Crystal & Symmetry & Case & Method & Result \\
\hline
VAsBr & - & sheet & DFT-PBEsol & lattice parameter along the a axis 3.310 angstrom; mean nearest-neighbour (NN) spacing 2.495 angstrom; vertical height h between the lowest and highest atoms 3.254 angstrom; min. As–1NN distance 2.463 angstrom; distance from arsenic to the furthest atom in its first coordination sphere 2.463 angstrom \\
Ti3V2CN4 & R3m & at 12 GPa & SevenNet-l3i5 (machine-learned potential) & V/N 9.0 Å³/atom \\